Computed values

Q: What does PBEsol give for TiIrCoAl (space group F-43m)?
A: The magnetic moment per atom is 0.25 μB/atom.

Q: What does r²SCAN give for Mn2RuC6N6 (space group P-31m) (remark: not the ground state)?
A: The magnetic moment per atom is 0.67 μB/atom.

Task: estimate the B1WC result for CdMn2SnO6 (space group R3).
Answer: magnetic moment per atom 0.80 μB/atom

Q: What does SCAN+rVV10 give for Mg2NiAu (space group Fm-3m) (on the lattice of Mg2NiCu)?
A: The magnetic moment per atom is 0.00 μB/atom.

Q: What does r²SCAN give for MnB2 (space group P63/mmc)?
A: The magnetic moment per atom is 0.62 μB/atom.
Experimentally, MnB2 (AlB2 type, P6/mmm) has a saturation moment per atom of 0.0833 μB (bulk magnetic measurements).

Task: estimate the PBEsol result for Cr2WRh9 (space group P-3m1).
Answer: magnetic moment per atom 0.24 μB/atom

Task: estimate the MS0 result for MgZrFe4 (space group F-43m).
Answer: magnetic moment per atom 1.11 μB/atom

Task: estimate the PBEsol result for InNiF6 (space group R-3) (+1.5% uniaxial strain along [0001]).
Answer: magnetic moment per atom 0.12 μB/atom

Q: What does HSE06 give for Ba2ZrFeO6 (space group Fm-3m)?
A: The magnetic moment per atom is 0.40 μB/atom.

Q: What does HSE06 give for Au2Mn (space group C2/m)?
A: The magnetic moment per atom is 1.46 μB/atom.
In experiments on Au2Mn (I4/mmm), the saturation moment per atom is 1.16 μB (in a saturating field, field-induced ferromagnetic state, above 20 kOe).

Task: estimate the r²SCAN result for Co3Pt (space group Pm-3m).
Answer: magnetic moment per atom 1.60 μB/atom

Task: estimate the AM05 result for Ti2MnVPt4 (space group Cmmm) (remark: doubtful).
Answer: magnetic moment per atom 0.33 μB/atom